Simulation summary

HISS run on Si vacancy near the relaxed Si0.5Ge0.5(001)/SiO2 interface, 8.9 Å from interface 2 on the Si0.5Ge0.5 side, at a site with 2 Ge and 2 Si nearest neighbours (remark: one site in one model; the same calculation in HSE06 missed its lab check) finished: (+1/0) charge transition level above the VBM of Si0.5Ge0.5 = 0.05 eV